HSEsol gives the (110) face of B2 uranium arsenide (7.3 Å film) a density of states within about 0.2 eV of the Fermi level of 0.364 states/eV per atom and a spin polarisation near the Fermi level of 64.40 %.